Computed values

- Ge at the coincidence interface of Rh(111) with N-terminated TiN(111), one solute atom per 1.00 nm², matched at 16:13 surface cells, rotated by 13.9°, TiN strained by -0.4% and -0.4%: RPBE (remark: not checked against measurements; an idealized interface, with no sites tried inside the TiN) impurity segregation energy from substitutional solution in bulk rhodium, energetically most favourable site (negative if bound) -0.19 eV
- Mn located at the Σ5 (001) twist grain boundary of fcc Rh, substituting for Rh 1.1 Å from the boundary plane, one solute atom per 0.72 nm²: r²SCAN (remark: this method missed its lab check) segregation energy relative to a substitutional site in bulk Rh (negative = favorable segregation) -0.07 eV
- Mn impurity at the coincidence-matched Rh(111)/Ta(110) (bcc) heterointerface, substituting on the most compressed Rh site, one solute atom per 0.75 nm², matched at 6:5 surface cells, rotated by 19.5°, Ta strained by -0.4% and -2.4%: r²SCAN (remark: not checked against measurements; an idealized interface, with no sites tried inside the Ta) segregation energy relative to a substitutional site in bulk Rh (negative = favorable segregation) 0.01 eV
- Nb at the Rh(111)/α-quartz SiO₂(0001) coincidence interface with O-terminated SiO₂, one solute atom per 0.81 nm², matched at 13:4 surface cells, rotated by 13.9°, SiO2 strained by -1.5% and -1.5%: RPBE (remark: not checked against measurements; an idealized interface, with no sites tried inside the SiO2; may depend strongly on the coverage) impurity segregation energy from substitutional solution in bulk rhodium, energetically most favourable site (negative if bound) -2.41 eV
- P segregated to the coincidence interface between Rh(111) and Ti(0001), substituting for Rh 3.3 Å from the interface plane, one solute atom per 1.00 nm², matched at 16:13 surface cells, rotated by 13.9°, Ti strained by 1.6% and 1.6%: r²SCAN (remark: not checked against measurements; an idealized interface, with no sites tried inside the Ti) segregation energy relative to a substitutional site in bulk Rh (negative = favorable segregation) -0.26 eV
- Cu at the coherent Rh(111)/Ru(0001) interface, one solute atom per 0.75 nm², matched at 1:1 surface cells, rotated by 0°, Ru strained by -0.6% and -0.6%: RPBE (remark: not checked against measurements; an idealized interface, with no sites tried inside the Ru) impurity segregation energy from substitutional solution in bulk rhodium, energetically most favourable site (negative if bound) -0.05 eV
- Ta at the coincidence interface of Rh(111) with N-terminated wurtzite AlN(000-1), one solute atom per 0.75 nm², matched at 4:3 surface cells, rotated by 30°, AlN strained by -0.1% and -0.1%: RPBE (remark: not checked against measurements; an idealized interface, with no sites tried inside the AlN) impurity segregation energy from substitutional solution in bulk rhodium, energetically most favourable site (negative if bound) -0.58 eV
- W at the Rh(111)/TaN(0001) coincidence interface with N-terminated WC-type TaN, substituting on the most open Rh site, one solute atom per 1.00 nm², matched at 16:13 surface cells, rotated by 13.9°, TaN strained by 1.5% and 1.5%: r²SCAN (remark: not checked against measurements; an idealized interface, with no sites tried inside the TaN) segregation energy relative to a substitutional site in bulk Rh (negative = favorable segregation) -0.15 eV
- Rh(111)/Si-terminated 3C-SiC(111) coincidence interface containing Mo, substituting on the most compressed Rh site, one solute atom per 0.75 nm², matched at 4:3 surface cells, rotated by 30°, SiC strained by 0.7% and 0.7%: r²SCAN (remark: not checked against measurements; an idealized interface, with no sites tried inside the SiC) segregation energy relative to a substitutional site in bulk Rh (negative = favorable segregation) -0.01 eV
- Ge at the Rh(111)/α-Al₂O₃(0001) coincidence interface with Al-terminated α-Al₂O₃, substituting on the most open Rh site, one solute atom per 0.75 nm², matched at 3:1 surface cells, rotated by 30°, Al2O3 strained by -2.2% and -2.2%: r²SCAN (remark: not checked against measurements; an idealized interface, with no sites tried inside the Al2O3; the cell's two interfaces act on each other across the thin layer; the host has moments that may be an artifact) segregation energy relative to a substitutional site in bulk Rh (negative = favorable segregation) -0.19 eV